| Compound | Space group | Method | Result |
|---|---|---|---|
| ZrH2S | R3m | r2SCAN meta-GGA | absolute value of eQV_zz/h at the sulfur nucleus 4.21 MHz; highest S NQR frequency 2.10 MHz |
| LiBaAgSiS4 | I-4 | r2SCAN meta-GGA | energy above the ground-state hull 0.0 meV atom⁻¹; atomization energy per atom 4.21 eV/atom; calculated density 3.77 g/cm3 |
| Sr2FeAlO6 | Fm-3m | r2SCAN+U | colour parameter L* 65; redness (a*) -3; b* value 8; C* value in CIELAB color space 9 |
| BiHgN | P-1 | r2SCAN+rVV10 | occupation n_6s per Bi atom 1.9; centroid of the occupied Bi 6s PDOS (EF = 0) -11.08 eV; occupation n_6p per Bi atom 3.3; centroid of the occupied Bi 6p PDOS (EF = 0) -2.66 eV; occupation n_5d per Hg atom 10; centroid of the occupied Hg 5d PDOS (EF = 0) -7.26 eV |
| beta-dilithium sulfate | P21/c | r2SCAN meta-GGA | electron band mass 0.64 m0 |
| Al2TeO6 | P321 | r2SCAN meta-GGA | VB1–VB2 splitting 0.00 eV |
| Sr3Zn2Al4 | C2/m | r2SCAN meta-GGA | minimum Zn–Al interatomic distance 2.63 angstrom; minimum Sr–Al interatomic distance 3.27 angstrom |
| Y3MgNi8 | R3m | r2SCAN meta-GGA | volume-specific absorption cross-section σ_abs/V of a small sphere in H₂O (400–700 nm) 17 μm²/μm³; volume-specific absorption cross-section σ_abs/V of a small sphere in H₂O (700–1350 nm) 4.4 μm²/μm³ |